Simulation summary

a learned potential, on a structure that the potential relaxed and DFT didn't predicts that tetragonal MgNi4B2 (space group P42/mnm, #136) has a volume by a learned potential, on a structure that it relaxed and DFT didn't of 10.10 Å³ per atom, a formation energy by a learned potential, on a structure that it relaxed and DFT didn't of -0.209 eV per atom and an energy above rivals by a learned potential, on a structure that it relaxed and DFT didn't of 127 meV per atom.